CH3C(C)C(C)CH3(ads) → CH3C(C)C(C)CH2(ads) + H(ads) on the Ru(10-11) surface by r²SCAN+rVV10//rev-vdW-DF2 (remark: not checked against measurements) -> reaction energy (each species adsorbed separately) 0.02 eV
surface reaction (CH3)3CNH2_ads → CH3C(CH2)(CH3)NH2_ads + H_ads on TiN(100), N/Ti termination by RPBE//rev-vdW-DF2 (remark: not checked against measurements) -> reaction energy (each species adsorbed separately) 1.00 eV
reaction MoCpN* → Mo(Cp)* + N* on Mo(110) by rev-vdW-DF2 (remark: this method puts whole depositions too far uphill) -> reaction energy (each species adsorbed separately) 0.36 eV
model SiOCH: methylated a-SiO2, 2.8 Si-CH3 nm⁻², 1.4 OH nm⁻², reaction OH* + PhSH → SPh* + H2O (PhSH = benzenethiol), 1.45 nm² surface unit cell by HSE06-D3(BJ)//r²SCAN+rVV10 (remark: not checked against measurements; one patch of a glass that a learned potential made; the slab may have a lower form) -> reaction energy (from the separated reactants to the adsorbed products) 0.00 eV, reaction energy (from the separated reactants to the separated products) 0.35 eV, reaction energy (from the separated reactants to the separated products, with the surface annealed) 0.10 eV, desorption energy of the gaseous product 0.34 eV
*COOH → *CO + *OH on the Al-terminated (110) facet of Al3Ti by r²SCAN+rVV10//rev-vdW-DF2 (remark: not checked against measurements) -> reaction energy (each species adsorbed separately) -1.21 eV
CH3C(CH2)OH(ads) → CH2C(CH2)OH(ads) + H(ads) on the Cu(111) surface by r²SCAN+rVV10//rev-vdW-DF2 (remark: not checked against measurements) -> reaction energy (each species adsorbed separately) 0.21 eV
a-Al2O3 slab with 7.2 surface OH per nm², reaction O-H* + SiMe2(C2H4CF3)(NMe2) → O-SiMe2(C2H4CF3)* + HNMe2 (SiMe2(C2H4CF3)(NMe2) = (dimethylamino)dimethyl(3,3,3-trifluoropropyl)silane), 1.11 nm² surface unit cell by HSE06-D3(BJ)//r²SCAN+rVV10 (remark: not checked against measurements; one patch of a glass that a learned potential made; the slab has a lower form) -> reaction energy (from the separated reactants to the separated products) -1.23 eV
decomposition of adsorbed cyclo[C(CH3)(SiCl3)CHCHCHCH] to adsorbed cyclo[C(CH3)(SiCl2)CHCHCHCH] and adsorbed Cl on Si-terminated PtSi(011) (cell axes b < a < c) by optB88-vdW//rev-vdW-DF2 (remark: not checked against measurements) -> reaction energy (each species adsorbed separately) -1.40 eV
clean platinum (111) surface, reaction Hf(NMe2)4 → Hf(NMe2)3* + NMe2* (Hf(NMe2)4 = tetrakis(dimethylamido)hafnium) at a full inhibitor layer of butanethiol (bound by BuSH → C4H9S* + ½ H2; 5.4 per nm²), less one molecule per cell,, 1.67 nm² surface unit cell by rev-vdW-DF2//r²SCAN+rVV10 (remark: not checked against measurements; a surface atom is drawn up, over an unknown barrier; the inhibitors move aside, over an unknown barrier) -> reaction energy (from the separated reactants to the adsorbed products) 1.82 eV
a-HfO2 slab with 6.7 surface OH per nm², reaction [C5H9O2]* + Hf(NMe2)4 → NMe2* + [C5H9O2]Hf(NMe2)3* (Hf(NMe2)4 = tetrakis(dimethylamido)hafnium) at a full inhibitor layer of pivalic acid (bound by tBuCOOH + OH* → C5H9O2* + H2O; 3.3 per nm²), less one molecule per cell,, 1.19 nm² surface unit cell by rev-vdW-DF2//r²SCAN+rVV10 (remark: not checked against measurements; in the adsorbed product the ligand only bridges to the surface; one patch of a glass that a learned potential made) -> reaction energy (from the separated reactants to the adsorbed products) -0.24 eV
surface reaction AlCl* ⟶ Al* + Cl* on the Al/Co-terminated CoAl(110) slab by optB88-vdW//rev-vdW-DF2 (remark: this method puts whole depositions too far uphill) -> reaction energy (each species adsorbed separately) 0.57 eV
the reaction RhH* → Rh* + H* on Al/Rh-terminated RhAl(110) by RPBE//rev-vdW-DF2 (remark: this method puts whole depositions too far uphill) -> reaction energy (each species adsorbed separately) -0.01 eV
Cu2O(100) with 5.6 bridging OH/nm² (model of native copper oxide), reaction O-H* + HfCl4 → O-HfCl3* + HCl at a full inhibitor layer of butylphosphonic acid (bound by BuPO3H2 + OH* → PC4H10O3* + H2O; 5.6 per nm²), less one molecule per cell,, 1.43 nm² surface unit cell by HSE06-D3(BJ)//r²SCAN+rVV10 (remark: not checked against measurements; the reference layer relaxed to a lower form) -> reaction energy (from the separated reactants to the separated products) -0.07 eV
loss of hydrogen to the surface, cyclo[C(CH2CH3)(SiH)CHCHCHCH]* → cyclo[C(CH2CH3)(Si)CHCHCHCH]* + H*, on Ru/Si-terminated CsCl-type RuSi(110) by RPBE//rev-vdW-DF2 (remark: not checked against measurements) -> reaction energy (each species adsorbed separately) 0.37 eV
the reaction H2O* + O* → 2 OH* on Si-terminated tetragonal MoSi2(112) by optB88-vdW//rev-vdW-DF2 (remark: not checked against measurements) -> reaction energy (each species adsorbed separately) -1.36 eV
breakdown of Rh(CO)2 already adsorbed on rhodium (111) into Rh(CO)* and CO* by RPBE//rev-vdW-DF2 (remark: this method puts whole depositions too far uphill) -> reaction energy (each species adsorbed separately) 0.00 eV